Ti2S3 (titanium(III) sulfide) (R-3, No. 148), Sb atom occupying a S lattice site, substituted fraction x = 1/18 / r2SCAN meta-GGA / substitutional energy: 2.72 eV
Cd2SnO4 (Pbam), As substituting for Cd, 1 in 8 / HSE06 hybrid DFT (remark: doubtful: it includes the strain energy of another functional's geometry) / substitutional energy: 1.92 eV
PdAl2 (Fm-3m, No. 225), W atom occupying a Pd lattice site, substituted fraction x = 1/16 / PET-MAD-S 1.6 (machine-learned potential) / substitutional energy: 4.02 eV
Sr2Ca6Ir (Fm-3m), La substituting for Ca, 1 in 24 / DFT (PBEsol) / substitutional energy: -0.14 eV
PtPd6Ag (Fm-3m, No. 225), Cd atom occupying a Pd lattice site, substituted fraction x = 1/24 / OFR2 (remark: doubtful: it includes the strain energy of another functional's geometry) / substitutional energy: -0.95 eV
TiPd5Sb (P4/mmm), Pb substituting for Sb, 1 in 4 / DFT-LDA (remark: doubtful: it includes the strain energy of another functional's geometry) / substitutional energy: 0.45 eV
NbNi5 (F-43m, No. 216), Mo atom occupying a Nb lattice site, substituted fraction x = 1/4 / SG4 / substitutional energy: 1.23 eV
InCu3Ga4O8 (Pmm2, No. 25), Pb atom occupying a Ga lattice site (site 1 of 2), substituted fraction x = 1/8 / HSE06 hybrid DFT / substitutional energy: 4.91 eV
Nb2MoCo (Fm-3m, No. 225), Ti atom occupying a Nb lattice site, substituted fraction x = 1/16 / r2SCAN meta-GGA / substitutional energy: -0.41 eV
Pt2Ni3 (I4/mmm), Cu substituting for Pt, 1 in 10 / r2SCAN meta-GGA / substitutional energy: -0.06 eV
Sb2Se2Te (R-3m), Ta substituting for Sb, 1 in 14 / r2SCAN meta-GGA (remark: doubtful: it includes the strain energy of another functional's geometry) / substitutional energy: -0.24 eV
Ca4MgAg (P4/mmm), Li substituting for Ag, 1 in 4 / r2SCAN+rVV10 / substitutional energy: 0.56 eV
ScNiAl (P31m, No. 157), Ga atom occupying an Al lattice site, substituted fraction x = 1/9 / DFT (PBEsol) / substitutional energy: -0.15 eV
Ge8Si5C3 (Cm, No. 8), P atom occupying a Si lattice site (site 1 of 5), substituted fraction x = 1/15 / PET-OMat-S (machine-learned potential) / substitutional energy: -0.01 eV
Cu3Au-type Pd3Sn, Cr atom occupying a Sn lattice site, substituted fraction x = 1/8 / MS1 (remark: doubtful: it includes the strain energy of another functional's geometry) / substitutional energy: 1.80 eV
Ti2Sn (P6_3/mmc, No. 194), Cu atom occupying a Sn lattice site, substituted fraction x = 1/12 / r2SCAN meta-GGA (remark: doubtful) / substitutional energy: 1.24 eV